DFT results

PBEsol predicts that PtIr(001) surface (space group I41/amd, tetragonal) (film thickness 7.8 Å) has a specific surface energy of 2.74 J/m².

PET-OMat-S (machine-learned potential) predicts that Al6Ag2AsP3Te4 (space group Fmm2, orthorhombic) has an atomic volume of 26.0 A^3/atom.

LDA gives NbLi2F6(10-11) surface (space group P-31m, trigonal) (film thickness 12.5 Å) (remark: doubtful) a WF of 4.22 eV.

SevenNet-l3i5 (machine-learned potential) predicts that a neutral Si self-interstitial (Si_i) in SnGeSi4N8 (space group I-4, tetragonal) (56 atoms per supercell, pure elements as reference) has a formation enthalpy of 4.34 eV.

optB88-vdW gives Cl substituting for S (Cl_S) in a sheet of Ta2S (1 out of 8) a theoretical occupied-unoccupied gap of 0.000 eV.

rVV10 predicts that Cl substituting for Se (6-fold site) in rhombohedral Bi2Se3 (space group R-3m) (1 in 21) has a substitutional energy of -0.61 eV.

MACE-MPA-0 (machine-learned potential) gives Cd substituting for Li (Cd_Li) (site 2 of 2) in YLi2CsBr6 (space group P1, triclinic) (1 out of 6) a substitutional energy of 2.67 eV.

r²SCAN gives a neutral Zr vacancy (14-fold site) in ScZr2Fe (space group P4mm) (32-atom cell) a mean outward relaxation of the nearest neighbours around the defect of 0.026 Å and a maximum atomic displacement in the host lattice of 0.071 Å.